Computed values

Within SevenNet-0 (machine-learned potential), BaAg2SiS4 (space group I222) (on the lattice of BaAg2SiSe4) (remark: without LO-TO splitting) is found to have a top zone-centre optical mode of 417 cm⁻¹.
Within DFT (PBEsol), BeZn4Se3Te2 (space group Imm2) (-1.5% uniaxial strain along [010], other dimensions held) is found to have a static dielectric constant of 10.3.
MoPt (space group P-6m2) was studied in optB88-vdW, where its basal-plane ρλ equals 6.314 10⁻¹⁶ Ω m² and its ρλ product along [001] equals 6.393 10⁻¹⁶ Ω m².
Within DFT (PBEsol), InAl3P2Sb2 (space group Amm2) is found to have a bulk modulus of 63 GPa.
Pt2Si (space group I4/mmm) (under uniaxial strain of -2% in the [001] direction) was studied in MACE-MPA-0 (machine-learned potential), where its lowest Γ-point phonon frequency excluding acoustic modes (imaginary reported as negative) equals 145.6 cm⁻¹.
In2Al2PAs3 (space group R3m) was studied in GAM, where its cell volume per atom equals 26.2 Å3/atom.
Within r²SCAN+D3(BJ), Ba2BiTaO6 (space group C2/m) (remark: doubtful: it includes the strain energy of another functional's geometry) is found to have an enthalpy of formation of -2.82 eV atom⁻¹.
Within PET-MAD-S 1.6 (machine-learned potential), LiZnAs (space group P4/nmm) is found to have a single-crystal elastic constant C44 of 29.13 GPa, an isotropic Poisson ratio (VRH) of 0.280, an aggregate compressional wave velocity V_P of 4.134 km s⁻¹, a v_t (polycrystal) of 2.286 km s⁻¹ and a Debye temperature from elastic constants of 293.9 K.
Ge3Si2C (space group P3m1) (+0.5% equibiaxial strain in (10-10)) was studied in GFN1-xTB (tight binding), where its cell volume per atom equals 20.0 Å3/atom.
Within PET-MAD-S 1.6 (machine-learned potential), Zr6PdSi2 (space group P-62m) is found to have an enthalpy of formation of -0.61 eV atom⁻¹.
Within TPSS, ordered In2Se2.5S0.5 (space group Pm) (remark: doubtful) is found to have a harmonic average of the effective mass of holes over crystal directions of 0.711 m₀.
Within SevenNet-l3i5 (machine-learned potential), SrLaAg2Sn2 (space group P-3m1) is found to have a lowest Γ-point phonon frequency excluding acoustic modes (imaginary reported as negative) of 31.46 cm⁻¹.
VPd2Pt (space group P4/mmm) was studied in DFT-LDA, where its enthalpy of formation equals -0.32 eV atom⁻¹.
ScFeCo2C (space group P4/mmm) was studied in SOGGA, where its density of states N(E) averaged over approximately E_F ± 0.4 eV equals 0.675 states/eV per atom, its spin polarisation near the Fermi level equals -25.76 % and its highest spin moment of any atom equals 0.505 μB.
Zr3N4 (space group R-3m) was studied in mBJ, where its calculated bandgap equals 1.60 eV. Measurements on Zr3N4 (phase not stated) find a band gap of 2.2 eV (approximate value).
Within PET-OMat-S (machine-learned potential), Ti2NAs (space group P63/mmc) is found to have a cell volume per atom of 13.0 Å3/atom.
Ti2WMoS2Se6 (space group Pmm2) was studied in HSE06+D3(BJ), where its cell volume per atom equals 19.0 Å3/atom.
Within DFT (PBEsol), Mn2InP2 (space group Cmmm) (in the Mn2InB2 lattice) is found to have a calculated bandgap of 0.00 eV.
Within MVS, AlSiTe3 (space group C2/m) (remark: doubtful) is found to have a harmonic average of the effective mass of holes over crystal directions of 0.619 m₀.
CaGeTe2 (space group C2/m) was studied in rev-vdW-DF2, where its cell volume per atom equals 30.4 Å3/atom.
Within AM05, TaCoSi (space group Cmcm) is found to have a calculated bandgap of 0.00 eV.
AgTlGeSe4 (space group I-4) was studied in PET-OMat-S (machine-learned potential), where its cell volume per atom equals 28.1 Å3/atom.
K2Ca2BiAs (space group P4mm) was studied in r2SCAN meta-GGA (remark: without LO-TO splitting), where its top zone-centre optical mode equals 210 cm⁻¹.
Gd2In2Se5S (space group Cm) was studied in rVV10, where its mean distance between the gadolinium site and the 6 closest atoms equals 2.902 Å.